Computed values

| Formula | Method | Remark | Computed energy gap including band tails [eV] |
|---|---|---|---|
| amorphous Si66Al19Ti9Mg6 oxide | HSE06 | a learned potential made the glass | 4.600 |
| amorphous Al54Sc23Si23 oxide | HSE06 | a learned potential made the glass | 5.369 |
| non-crystalline Si28.5Al7.6O55N8.9 | HSE06 | a learned potential made the glass | 4.992 |
| amorphous Si54La38Sc8 oxynitride with 22% N | HSE06 | a learned potential made the glass | 4.419 |
| non-crystalline Si18Al14.9Sc6.3O46.8N14 | HSE06 | a learned potential made the glass | 4.491 |
| non-crystalline La-Si-Al-O (cation ratio La:Si:Al = 53:28:19) | r2SCAN | a learned potential made the glass | 4.323 |
| non-crystalline Si17.3Mg16.4Sr10.6O44N11.7 | HSE06 | a learned potential made the glass | 3.871 |
| amorphous Y40Al35Si25 oxide | HSE06 | a learned potential made the glass | 5.514 |
| non-crystalline La21.8Si14.2Y3.6O48.3N12.1 | HSE06 | a learned potential made the glass | 4.303 |
| non-crystalline Si29.7Al7.4O47.8N15.1 | HSE06 | a learned potential made the glass | 5.020 |
| non-crystalline Si-Al-Ta-O (cation ratio Si:Al:Ta = 78:11:11) | HSE06 | a learned potential made the glass | 5.354 |
| amorphous La56Si24Al20 oxide | HSE06 | a learned potential made the glass | 5.447 |
| non-crystalline Si-Ta-Y-Al-O (cation ratio Si:Ta:Y:Al = 67:17:10:6) | HSE06 | a learned potential made the glass | 5.233 |
| non-crystalline Si-La-Mg-O (cation ratio Si:La:Mg = 50:41:9) | HSE06 | a learned potential made the glass | 5.823 |
| amorphous Si47La27Y26 oxide | HSE06 | a learned potential made the glass | 5.793 |
| amorphous Si70Sc24Ti6 oxynitride with 37% N | HSE06 | a learned potential made the glass | 3.428 |
| amorphous Si74Al26 oxide | HSE06 | a learned potential made the glass | 5.897 |
| non-crystalline Si-Al-O (cation ratio Si:Al = 62:38) | HSE06 | a learned potential made the glass | 5.977 |
| non-crystalline Si31.7Al4.3O51.8N12.1 | HSE06 | a learned potential made the glass | 5.017 |
| non-crystalline Si35.1Y2.2O40.7N21.9 | r2SCAN | a learned potential made the glass | 3.623 |
| amorphous Si59La22Sr19 oxide | HSE06 | a learned potential made the glass | 5.520 |
| non-crystalline Si-Y-Sr-O (cation ratio Si:Y:Sr = 70:25:5) | HSE06 | a learned potential made the glass | 5.949 |
| non-crystalline Al-Si-Sc-O (cation ratio Al:Si:Sc = 63:21:16) | HSE06 | a learned potential made the glass | 5.456 |
| non-crystalline Sr-Si-Al-O (cation ratio Sr:Si:Al = 44:37:19) | HSE06 | a learned potential made the glass | 5.300 |